1. the reaction Mo(N(CH3)2)* → Mo(CH3NCH2)* + H* on Mo(110): harmonic transition-state theory on optB88-vdW//rev-vdW-DF2 (remark: the same calculation in rev-vdW-DF2 missed its lab check on barriers) 200 °C forward rate constant, log10(k/s⁻¹) 5.8, 300 °C forward rate constant, log10(k/s⁻¹) 7.0, 400 °C forward rate constant, log10(k/s⁻¹) 7.9, 300 °C reverse rate constant per site at unit coverages, log10(k/s⁻¹) 0.7
2. CF₃C(O)O* dissociation to CF₂C(O)O* + F* at the (0001) surface of ruthenium: harmonic transition-state theory on r2SCAN+rVV10//rev-vdW-DF2 (remark: the same calculation in rev-vdW-DF2 missed its lab check on barriers) 200 °C forward rate constant, log10(k/s⁻¹) 2.2, 300 °C forward rate constant, log10(k/s⁻¹) 4.1, 400 °C forward rate constant, log10(k/s⁻¹) 5.4, 300 °C reverse rate constant per site at unit coverages, log10(k/s⁻¹) -1.2